| Formula | Method | Remark | Bond dissociation energy at 298 K (as an enthalpy) [kJ mol⁻¹] |
|---|---|---|---|
| gas-phase reaction Zr(SiMe3)4 → Zr(SiMe3)3 + SiMe3 | ωB97M(2)//PBE0-D3(BJ) | not checked against measurements | 238.3 |